Calculated properties

We ran MACE-MPA-0 (machine-learned potential) on CaMgTl2BrCl5 (P1) and found that its maximum zone-centre vibrational frequency of the computational cell is 250.0 1/cm and its mixing energy relative to CaMgTl2Cl6 and CaMgTl2Br6 in the R-3 structure is -0.593 meV/atom. When La4AsTe3 (Cmmm) is calculated with LDA, the density of states N(E) averaged over approximately EF ± 0.2 eV is 0.487 states/eV per atom. We ran r2SCAN on Ag2Zn2TeO6 (C2/m) (P = 16 GPa) and found that its calculated direct band gap is 1.144 eV. We ran HLE17 on B19 CdAu (Pmma) and found that its calculated E_gap is 0.0 eV. When La2B (R-3m) is calculated with SevenNet-l3i5 (machine-learned potential), the formation energy per atom is 0.1 eV per atom. When BaCdCu2O4 (Cmmm) is calculated with r2SCAN, the formation energy per atom is -1.3 eV per atom. When Nb4Ta3Mo2 (P-3m1) (using the Nb4W3Mo2 cell parameters) is calculated with r2SCAN, the density of states N(E) averaged over approximately EF ± 0.2 eV is 0.968 states/eV per atom. When ZrPtIn (F-43m) is calculated with PBEsol, the frequency of the lowest Γ-point optical mode (negative values denote imaginary frequencies) is 143.3 1/cm, the mean linear thermal expansivity at 300 K is 7.880 ×10⁻⁶ K⁻¹ and the thermodynamic Grüneisen parameter γth at 300 K is 1.635. We ran r2SCAN on CoCuIn3 (P3m1) (+3% biaxial strain in the (11-20) plane) and found that its room-temperature resistivity is 13 μΩ·cm. We ran r2SCAN on MAX-phase niobium germanium carbide (remark: without LO-TO splitting) and found that its highest optical phonon frequency at Γ is 600 1/cm. When Ca2RuIrGaSi (Pmm2) (under +4.5% shear between [010] and [100]) is calculated with r2SCAN, the mean distance to the closest neighbouring atom is 2.621 Å, the minimum first-shell coordination distance d_min of Ca is 2.987 Å and the longest Ca bond length in the first coordination shell is 3.536 Å. When GaAlB2N4 (Pm) (under biaxial strain of -3% in the (010) plane) is calculated with PET-OMat-S (machine-learned potential), the cell volume per atom is 8 Å^3/atom.